Ba₃RaPd₂O₆ (No. 5) | r2SCAN+rVV10 (remark: doubtful: the cell and its end members may not have kept one structure) | enthalpy of mixing ΔH_mix from the Immm end members Ra₂PdO₃ and Ba₂PdO₃ 2.972 meV/atom
BaRa₃Pd₂O₆ (No. 5) | GAM (remark: doubtful: the cell and its end members may not have kept one structure) | enthalpy of mixing ΔH_mix from the Immm end members Ra₂PdO₃ and Ba₂PdO₃ 1.804 meV/atom
BaRaPdO₃ (No. 15) | DFT (LDA) (remark: doubtful: it includes the strain energy of another functional's geometry) | enthalpy of mixing ΔH_mix from the Immm end members Ra₂PdO₃ and Ba₂PdO₃ 6.003 meV/atom